CsTaTeO6 (space group P312, no. 149); DFT-r2SCAN; effective mass of electrons: 0.66 m0
Al3As2Sb (space group I-4m2, no. 119); DFT (LDA) (remark: doubtful); effective mass of electrons: 0.33 m0
Ca4H6BrCl (space group C2/m, no. 12); DFT-PBEsol (remark: doubtful: it relaxed to a cell whose proportions differ from the given one's by over 8%); effective mass of electrons: 0.56 m0
TlSeS (space group P2_1/c, no. 14); r²SCAN+D3(BJ); effective mass of electrons: 0.69 m0
LiNbPtZn (space group F-43m, no. 216); DFT-PBEsol; effective mass of electrons: 0.21 m0
K4CdN2 (space group R-3m); DFT-PBEsol; effective mass of electrons: 0.31 m0
CsNa2SbS4 (space group I-42m, no. 121); SOGGA11 (remark: doubtful); effective mass of electrons: 2.25 m0
MgHgZn2Se4 (space group P3m1); DFT-r2SCAN; effective mass of electrons: 0.11 m0
LiAgAl2S4 (space group I-42m, no. 121); vdW-DF2; effective mass of electrons: 0.29 m0
SrCaC2O6 (space group R-3, no. 148); DFT-PBEsol; effective mass of electrons: 1.62 m0
K2TiTeO6 (space group Fm-3m, no. 225); LDA+U; effective mass of electrons: 0.45 m0
scandium orthoaluminate (ScAlO3) (space group R-3c, no. 167); WC; effective mass of electrons: 2.16 m0
TiSi4C5 (space group I-4); MS0; effective mass of electrons: 0.85 m0
BaAlGaTe4 (space group P-42m, no. 111); N12; effective mass of electrons: 0.28 m0
Mg2ZnCd2S5 (space group Imm2, no. 44); DFT-r2SCAN; effective mass of electrons: 0.23 m0
chalcopyrite zinc silicon nitride; SCAN; effective mass of electrons: 0.33 m0
Cu4Mg2SiGeS8 (space group Pm); DFT-r2SCAN; effective mass of electrons: 0.35 m0
GeSi3 (space group P-3m1, no. 164); DFT-PBEsol (remark: doubtful: the gap is so narrow that the bands may be inverted); effective mass of electrons: 0.28 m0
HSbS2 (space group C2/m); DFT (LDA); effective mass of electrons: 0.34 m0
antiperovskite Mg3NBi; DFT-HSE06; effective mass of electrons: 0.21 m0
KRbLaYTeS3 (space group Pm); DFT (LDA) (remark: doubtful); effective mass of electrons: 0.48 m0
MgCu2Se2 (space group P-3m1); DFT (LDA); effective mass of electrons: 0.08 m0
Al3TaO7 (space group C222_1, no. 20); HSEsol; effective mass of electrons: 0.86 m0
MgSc2SnN4 (space group I-42m, no. 121); r²SCAN+D3(BJ); effective mass of electrons: 0.35 m0
rock-salt BaTe (space group Fm-3m), at 0.5 GPa; BLYP; effective mass of electrons: 0.37 m0
Zn2GaPN4 (space group I-4, no. 82); DFT-PBEsol; effective mass of electrons: 0.30 m0
Cd3Te2Cl2 (space group I213); DFT-HSE06; effective mass of electrons: 0.20 m0
Sr3NF3 (space group Pm-3m); TASK; effective mass of electrons: 0.59 m0
Cd4SSeTe2 (space group R3m, no. 160); DFT-r2SCAN; effective mass of electrons: 0.10 m0
Mg3ZnSe4 (space group R-3m); DFT-PBEsol; effective mass of electrons: 0.26 m0
NbMnFeSn (space group F-43m, no. 216); DFT-HSE06; effective mass of electrons: 0.31 m0
H2As2ZrO6 (space group P-3, no. 147); DFT (LDA); effective mass of electrons: 1.13 m0